{"compound": "Au2InZn3", "space_group": "P-4m2", "system": "on the lattice of Au2InAl3", "method": "PBEsol", "(ρλ)_c [10⁻¹⁶ Ω m²]": 9.342}
{"compound": "WRu2Ag", "space_group": "Cmcm", "system": "at the lattice parameters of WRu2Ir", "method": "PBEsol", "dimensionless electron–phonon coupling λel-ph": 0.513, "mean free path of electrons at 300 K [nm]": 2.855}
{"compound": "YZrSb", "space_group": "P4/nmm", "method": "optB88-vdW", "volume per atom [Å3/atom]": 25.4}
{"compound": "BiSb3STe5", "space_group": "Pm", "method": "r2SCAN+rVV10", "electron effective mass [mₑ]": 0.11}
{"compound": "MgCd2ZnTe4", "space_group": "Cm", "method": "r2SCAN", "hole effective mass (harmonic mean over directions) [mₑ]": 0.329, "frequency of the highest optical mode at Γ in the computed cell [cm⁻¹]": 264.7, "ΔE_mix vs. Cm Cd3ZnTe4 and Cm Mg3ZnTe4 [meV atom⁻¹]": 0.523}
{"compound": "MgZn2S3", "space_group": "P3m1", "system": "external pressure of 2 GPa", "method": "LDA", "volume per atom [Å3/atom]": 19.5}
{"compound": "NbCuZn", "space_group": "P-6m2", "method": "HSE06", "E_form [eV/atom]": 0.07}
{"compound": "ScCu2", "space_group": "P6/mmm", "system": "on the lattice of ScZn2", "method": "LDA", "density of states within about 0.2 eV of the Fermi energy [states/eV per atom]": 0.739, "mean Fermi speed [10⁵ m/s]": 4.430}